r2SCAN with HSE06 band edges gives Cu_Ga in gallium(III) arsenide (GaAs) (Δμi = 0 for all elements, relative to the elemental phases) (remark: not checked against measurements) a ΔHf (EF = E_VBM + Eg/2) of 1.66 eV and a lowest-formation-energy charge state at midgap of -2 e. rev-vdW-DF2 with HSE06 band edges gives Si_i in aluminum antimonide (AlSb) (Δμi = 0 for all elements, relative to the elemental phases) (remark: a lower state may be missing; not checked against measurements) a ΔHf (EF = E_VBM + Eg/2) of 3.02 eV and a lowest-formation-energy charge state at midgap of 1 e. DFT-HSE06 gives Si on S's site in wurtzite CdS (space group P63mc) (with the pure elements as reservoirs) (remark: not checked against measurements) a ΔHf (EF = E_VBM + Eg/2) of 4.47 eV, a lowest-formation-energy charge state at midgap of 2 e, an energy of formation for net charge +4 with the electron chemical potential at the VBM of 0.80 eV, an energy of formation for net charge +2 with the electron chemical potential at the VBM of 2.25 eV, an energy of formation for net charge 0 with the electron chemical potential at the VBM of 4.65 eV and an energy of formation for net charge -1 with the electron chemical potential at the VBM of 6.24 eV. DFT-HSE06 predicts that Pd_i in quartz (silicon dioxide) (space group P3221, No. 154) (Δμi = 0 for all elements, relative to the elemental phases) (remark: a lower state may be missing; a hybrid suits this metal reservoir poorly; not checked against measurements) has a ΔHf (EF = E_VBM + Eg/2) of 3.20 eV, a lowest-formation-energy charge state at midgap of 1 e, an energy of formation for net charge +2 with the electron chemical potential at the VBM of -1.71 eV, an energy of formation for net charge +1 with the electron chemical potential at the VBM of -0.71 eV, an energy of formation for net charge 0 with the electron chemical potential at the VBM of 3.63 eV and an energy of formation for net charge -1 with the electron chemical potential at the VBM of 10.46 eV. r2SCAN with HSE06 band edges gives La_Al in aluminum arsenide (AlAs) (Δμi = 0 for all elements, relative to the elemental phases) (remark: not converged with the cell's size; not checked against measurements) a ΔHf (EF = E_VBM + Eg/2) of 0.27 eV and a lowest-formation-energy charge state at midgap of 0.00 e. r2SCAN with HSE06 band edges predicts that La_Zr in HZO (HfZrO4) (space group Cmmm, No. 65) (Δμi = 0 for all elements, relative to the elemental phases) (remark: not checked against measurements) has a ΔHf (EF = E_VBM + Eg/2) of 2.02 eV and a lowest-formation-energy charge state at midgap of -1 e. r2SCAN+rVV10 with HSE06 band edges predicts that interstitial Mg in alpha-As2Te3 (space group C2/m) (with the pure elements as reservoirs) (remark: a lower state may be missing; not checked against measurements) has a ΔHf (EF = E_VBM + Eg/2) of -0.98 eV and a lowest-formation-energy charge state at midgap of 2 e. r2SCAN with HSE06 band edges gives Si_As in CuAu-I GaAlAs2 (atomically ordered alloy, each species in equilibrium with its pure elemental phase) (remark: not checked against measurements) a ΔHf (EF = E_VBM + Eg/2) of 1.55 eV and a lowest-formation-energy charge state at midgap of -1 e. DFT-HSE06 predicts that B_In in indium(III) antimonide (InSb) (Δμi = 0 for all elements, relative to the elemental phases) (remark: an unsure finite-size correction; not checked against measurements) has a ΔHf (EF = E_VBM + Eg/2) of 2.33 eV, a lowest-formation-energy charge state at midgap of 0.00 e and an energy of formation for net charge 0 with the electron chemical potential at the VBM of 2.33 eV. rev-vdW-DF2 with HSE06 band edges predicts that Cr on Hf's site in HfO2 (space group Pca21) (with the pure elements as reservoirs) (remark: not checked against measurements) has a ΔHf (EF = E_VBM + Eg/2) of 5.42 eV and a lowest-formation-energy charge state at midgap of -1 e. r2SCAN+rVV10 with HSE06 band edges predicts that Ga_Bi in tellurobismuthite (bismuth(III) telluride) (Δμi = 0 for all elements, relative to the elemental phases) (remark: not checked against measurements) has a ΔHf (EF = E_VBM + Eg/2) of 0.35 eV and a lowest-formation-energy charge state at midgap of 0.00 e. DFT-HSE06 predicts that Ge_In in indium(III) arsenide (InAs) (Δμi = 0 for all elements, relative to the elemental phases) (remark: not checked against measurements) has a ΔHf (EF = E_VBM + Eg/2) of 0.53 eV, a lowest-formation-energy charge state at midgap of 1 e and an energy of formation for net charge +1 with the electron chemical potential at the VBM of 0.32 eV. rev-vdW-DF2 with HSE06 band edges predicts that Mo on B's site in zinc-blende BP (space group F-43m) (with the pure elements as reservoirs) (remark: not converged with the cell's size; not checked against measurements) has a ΔHf (EF = E_VBM + Eg/2) of 5.14 eV and a lowest-formation-energy charge state at midgap of 0.00 e. DFT-HSE06 gives Co_Si in GeSi3 (space group P-4m2, No. 115) (ordered alloy, Wyckoff position 1c with 4 Si neighbors at an average distance of 2.36 Å, chemical potentials of the pure elements) (remark: a hybrid suits this metal reservoir poorly; not checked against measurements) a ΔHf (EF = E_VBM + Eg/2) of 2.08 eV, a lowest-formation-energy charge state at midgap of 0.00 e, an energy of formation for net charge +1 with the electron chemical potential at the VBM of 2.02 eV, an energy of formation for net charge 0 with the electron chemical potential at the VBM of 2.08 eV, an energy of formation for net charge -1 with the electron chemical potential at the VBM of 2.55 eV and an energy of formation for net charge -2 with the electron chemical potential at the VBM of 3.27 eV. rev-vdW-DF2 with HSE06 band edges predicts that P_In in In3AlAs4 (space group P-43m, No. 215) (atomically ordered alloy, each species in equilibrium with its pure elemental phase) (remark: not checked against measurements) has a ΔHf (EF = E_VBM + Eg/2) of 1.64 eV and a lowest-formation-energy charge state at midgap of 2 e. DFT-HSE06 predicts that Sn_Y in yttrium aluminum garnet (Y3Al5O12) (Δμi = 0 for all elements, relative to the elemental phases) (remark: a hybrid suits this metal reservoir poorly; not checked against measurements) has a ΔHf (EF = E_VBM + Eg/2) of 6.92 eV, a lowest-formation-energy charge state at midgap of 1 e, an energy of formation for net charge +1 with the electron chemical potential at the VBM of 3.77 eV and an energy of formation for net charge -1 with the electron chemical potential at the VBM of 11.57 eV. r2SCAN with HSE06 band edges predicts that Mg_Ce in ceria (cerium(IV) oxide) (Δμi = 0 for all elements, relative to the elemental phases) (remark: not checked against measurements) has a ΔHf (EF = E_VBM + Eg/2) of 7.02 eV and a lowest-formation-energy charge state at midgap of -2 e. r2SCAN with HSE06 band edges predicts that O_N in ScAl7N8 (space group Cm, No. 8) (ordered alloy, Wyckoff position 2a, neighbors: 3 Al + 1 Sc, mean distance 1.92 Å, elemental reservoirs) (remark: not checked against measurements) has a ΔHf (EF = E_VBM + Eg/2) of -2.79 eV and a lowest-formation-energy charge state at midgap of 1 e. rev-vdW-DF2 with HSE06 band edges predicts that Zn_i in calcium fluoride (CaF2) (space group Fm-3m, No. 225) (Δμi = 0 for all elements, relative to the elemental phases) (remark: a lower state may be missing; not checked against measurements) has a ΔHf (EF = E_VBM + Eg/2) of 2.52 eV and a lowest-formation-energy charge state at midgap of 2 e. rev-vdW-DF2 with HSE06 band edges predicts that Na_Sr in cubic strontium titanium oxide (Δμi = 0 for all elements, relative to the elemental phases) (remark: not checked against measurements) has a ΔHf (EF = E_VBM + Eg/2) of 3.77 eV and a lowest-formation-energy charge state at midgap of -1 e. rev-vdW-DF2 with HSE06 band edges predicts that W_Ge in germanium (Ge) (Δμi = 0 for all elements, relative to the elemental phases) (remark: an unsure finite-size correction; not checked against measurements) has a ΔHf (EF = E_VBM + Eg/2) of 3.69 eV and a lowest-formation-energy charge state at midgap of 0.00 e. rev-vdW-DF2 with HSE06 band edges gives Sr_W in 2H-tungsten diselenide (Δμi = 0 for all elements, relative to the elemental phases) (remark: not converged with the cell's size; not checked against measurements) a ΔHf (EF = E_VBM + Eg/2) of 2.22 eV and a lowest-formation-energy charge state at midgap of -1 e. r2SCAN with HSE06 band edges predicts that H_i in α-gallia (Δμi = 0 for all elements, relative to the elemental phases) (remark: not checked against measurements) has a ΔHf (EF = E_VBM + Eg/2) of -0.21 eV and a lowest-formation-energy charge state at midgap of 1 e. DFT-HSE06 gives Si_La in A-type lanthanum(III) oxide (Δμi = 0 for all elements, relative to the elemental phases) (remark: a hybrid suits this metal reservoir poorly; not checked against measurements) a ΔHf (EF = E_VBM + Eg/2) of 1.64 eV, a lowest-formation-energy charge state at midgap of 1 e and an energy of formation for net charge +1 with the electron chemical potential at the VBM of -1.00 eV. r2SCAN+rVV10 with HSE06 band edges gives Na_i in γ-indium monoselenide (Δμi = 0 for all elements, relative to the elemental phases) (remark: a lower state may be missing; not checked against measurements) a ΔHf (EF = E_VBM + Eg/2) of -1.39 eV and a lowest-formation-energy charge state at midgap of 1 e. r2SCAN with HSE06 band edges gives N on O's site in Pb2ZrTiO6 (space group R3m) (on the 9b site with 1 Zr + 1 Ti + 1 Pb neighbours at a mean 2.19 Å, in the growth that favours it most, with chemical potentials relative to the elements of -1.03 eV for N and -2.49 eV for O) (remark: not checked against measurements) a ΔHf (EF = E_VBM + Eg/2) of 2.78 eV. rev-vdW-DF2 with HSE06 band edges gives Mo_In in c-indium sesquioxide (substitutional on Wyckoff site 24d with 6 oxygen atoms around it at a mean 2.19 Å, each species in equilibrium with its pure element) (remark: a lower state may be missing; not checked against measurements) a ΔHf (EF = E_VBM + Eg/2) of -3.30 eV and a lowest-formation-energy charge state at midgap of 3 e. DFT-HSE06 predicts that Pd_C in 4H-silicon carbide (at the 2b position with 4 silicon neighbors averaging 1.88 Å away, atoms exchanged with the elements in their pure form) (remark: a hybrid suits this metal reservoir poorly; not checked against measurements) has a ΔHf (EF = E_VBM + Eg/2) of 4.73 eV, a lowest-formation-energy charge state at midgap of 2 e, an energy of formation for net charge +2 with the electron chemical potential at the VBM of 1.59 eV, an energy of formation for net charge +1 with the electron chemical potential at the VBM of 3.26 eV, an energy of formation for net charge 0 with the electron chemical potential at the VBM of 5.39 eV and an energy of formation for net charge -1 with the electron chemical potential at the VBM of 8.43 eV. r2SCAN+rVV10 with HSE06 band edges predicts that F_i in molybdenite (molybdenum(IV) sulfide) (space group P63/mmc, No. 194) (Δμi = 0 for all elements, relative to the elemental phases) (remark: a lower state may be missing; not checked against measurements) has a ΔHf (EF = E_VBM + Eg/2) of -0.88 eV and a lowest-formation-energy charge state at midgap of -1 e. rev-vdW-DF2 with HSE06 band edges predicts that Pb_Sn in rutile stannic oxide (space group P42/mnm, No. 136) (Δμi = 0 for all elements, relative to the elemental phases) (remark: not checked against measurements) has a ΔHf (EF = E_VBM + Eg/2) of 2.91 eV and a lowest-formation-energy charge state at midgap of 0.00 e. r2SCAN with HSE06 band edges predicts that O on N's site in BN (space group F-43m) (with the pure elements as reservoirs) (remark: not checked against measurements) has a ΔHf (EF = E_VBM + Eg/2) of -0.25 eV and a lowest-formation-energy charge state at midgap of 1 e. rev-vdW-DF2 with HSE06 band edges predicts that Al_Si in sinoite (disilicon dinitride oxide) (Δμi = 0 for all elements, relative to the elemental phases) (remark: not checked against measurements) has a ΔHf (EF = E_VBM + Eg/2) of -0.37 eV and a lowest-formation-energy charge state at midgap of -1 e.